- Ga$_{3}$InAs$_{2}$Sb$_{2}$ (space group Cmm2), As$_{Sb}^{0}$, 32-atom cell, from the pure elements: DFT-PBEsol formation energy -0.38 eV